Calculated properties

compound; space group; system; theory; result
KScSn2O6; #38; -; MACE-MPA-0 (machine-learned potential); lowest ω_opt(Γ) (< 0 if imaginary) 57.54 cm^-1
ordered AlW0.5Mo0.5; #12; biaxial ε_∥ = -1%, (001) plane; r²SCAN; "maximum distance from W to its first-shell neighbors 3.288 Å; out-of-plane strain ε_⊥ for the (001) orientation 0.600 %"